Calculated properties

At the DFT-r2SCAN level, a (01-12)-oriented surface of Al4MnPt2 (R-3m) shows a work function φ of 4.1 eV.
At the DFT-r2SCAN level, a (301)-oriented surface of MgPt2Si2 (P2_1/m) shows a work function φ of 4.7 eV.
According to DFT-r2SCAN, a (110)-oriented surface of GaMnNi3 (C2/c) has a work function φ of 4.5 eV.
At the DFT-r2SCAN level, a (121)-oriented surface of Al2Ca5 (Ibam) shows a work function φ of 2.5 eV.
At the DFT-r2SCAN level, a (10-12)-oriented surface of CuGaMn (P6_3/mmc) shows a work function φ of 4.4 eV.
At the DFT-r2SCAN level, a (105)-oriented surface of Ca2Ni6P5 (I4/mmm) (without spin polarization) shows a work function φ of 4.1 eV.
At the DFT-PBEsol level, the (212) surface of Fe13Ge2 (P-1) shows a work function φ of 4.9 eV.
At the DFT-r2SCAN level, a (01-12)-oriented surface of L11 AgPd (R-3m) shows a work function φ of 4.8 eV.
According to DFT-r2SCAN, a (01-15)-oriented surface of CoFe (R-3m) has a work function φ of 4.4 eV.
According to DFT-r2SCAN, the (112) surface of RbIn4 (I4/mmm) has a work function φ of 3.4 eV.
At the r2SCAN+D4 level, a (10-14)-oriented surface of pilsenite (Bi4Te3) shows a work function φ of 4.3 eV.
According to DFT-r2SCAN, a (103)-oriented surface of CoNiY (Imma) has a work function φ of 3.3 eV.
According to DFT-r2SCAN, a (001)-oriented surface of Bi5Ca3Pd6 (Immm) has a work function φ of 3.7 eV.
According to DFT-r2SCAN, a (10-11)-oriented surface of Cu3Mg2Rh (R-3m) has a work function φ of 3.6 eV.
At the DFT-r2SCAN level, a (061)-oriented surface of Al2B2CoFe2 (Cmmm) shows a work function φ of 4.7 eV.
At the DFT-r2SCAN level, a (021)-oriented surface of rhenium dinitride (ReN2) (P2_1/c) shows a work function φ of 5.4 eV.
At the DFT-r2SCAN level, a (201)-oriented surface of C5Ni3Sr4 (C2/m) (without spin polarization) shows a work function φ of 3.0 eV.
At the DFT-r2SCAN level, a (130)-oriented surface of AsCCr3 (Cmcm) shows a work function φ of 4.5 eV.
Experimentally, TaB (Cmcm) has a work function of 2.89 eV. According to DFT-r2SCAN, the (001) surface of TaB (Cmcm) has a work function φ of 3.6 eV.
At the DFT-r2SCAN level, a (10-14)-oriented surface of Ni3Y (R-3m) shows a work function φ of 3.2 eV.
At the DFT-r2SCAN level, a (001)-oriented surface of Te2Zr3 (I4/mmm) shows a work function φ of 4.2 eV.
At the DFT-r2SCAN level, a (110)-oriented surface of B2FeRh5Sc2 (P4/mbm) shows a work function φ of 4.0 eV.
At the DFT-r2SCAN level, a (100)-oriented surface of GaLaPt2Si (P4/nmm) shows a work function φ of 3.9 eV.
According to DFT-r2SCAN, the (111) surface of Co3Al2B2 (Cmmm) has a work function φ of 4.9 eV.